Simulation summary

compound & space group & case & functional & remark & result \\
\hline
(11$\bar{2}$0)-oriented Pb$_3$Sn$_2$Se$_4$Te surface & No. 160 & d$_{slab}$ = 6.5 Å & LDA & - & ionization energy 4.80 eV \\
LiMnF4 & P21/c & (010) surface, 7.0 Å film & HSE06 & - & electron affinity 5.04 eV \\
NaZr$_2$AsTe$_2$ & No. 166 & - & PET-OMat-S (machine-learned potential) & without LO-TO splitting & highest zone-center phonon frequency 245 cm-1 \\
CaLa$_2$SbN & No. 123 & - & HSE06 & - & density of states within about 0.4 eV of the Fermi level 0.524 states/eV per atom \\
SrMg$_2$Pd & No. 63 & neutral H in an interstitial position ($\mathrm{H_{i}}$), 32-atom supercell, elemental reference states & r²SCAN & - & formation energy -0.47 eV \\
W$_2$Cr & No. 63 & - & LDA & doubtful: it includes the strain energy of another functional's geometry & formation energy 0.09 eV/atom \\
Ag$_5$Pb$_2$O$_6$ & No. 162 & Bi replacing Ag ($\mathrm{Bi_{Ag}}$) (3-fold site), 1-in-10 replacement & optB88-vdW & - & density of states within about 0.4 eV of the Fermi level 0.245 states/eV per atom \\
Ti2Ta2GeSi & P4mm & neutral Ge vacancy, 24-atom cell & OFR2 & - & density of states within about 0.4 eV of the Fermi level 0.762 states/eV per atom \\
AgIn2 & Fm-3m & neutral In vacancy, 24-atom cell, In-rich & LDA & doubtful: it includes the strain energy of another functional's geometry & formation energy 1.37 eV \\
(100)-oriented CuAsO$_4$ surface & No. 109 & d$_{slab}$ = 9.5 Å & PBEsol & - & surface energy 0.45 J/m2 \\
(100)-oriented MgVGe surface & No. 129 & d$_{slab}$ = 3.8 Å & HSE06 & doubtful: it includes the strain energy of another functional's geometry & surface energy 1.56 J/m2 \\
ordered Cd$_{0.5}$Hg$_{0.5}$Sn$_{0.5}$Si$_{0.5}$P$_2$ & No. 40 & - & PET-MAD-S 1.6 (machine-learned potential) & - & bulk modulus 67 GPa \\
MgLa$_2$CoC & No. 123 & B replacing C ($\mathrm{B_{C}}$), 1-in-6 replacement & r²SCAN & - & lattice constant a 5.486 Å; lattice constant c 3.682 Å; mean distance from the doped site to its 2 nearest neighbours 1.923 Å; change in volume per atom 1.089 % \\
ordered MoSe$_{1.75}$S$_{0.25}$ & No. 160 & - & mBEEF & - & calculated smallest direct gap 1.519 eV \\
ZrTi$_5$BSb$_2$ & No. 38 & - & r²SCAN & - & mean distance from Zr to its 2 nearest neighbours 2.824 Å \\
Ga$_{24}$Al$_8$AsN$_{27}$P$_4$ & No. 156 & - & r²SCAN & - & lattice constant a 6.529 Å; lattice constant c 21.52 Å \\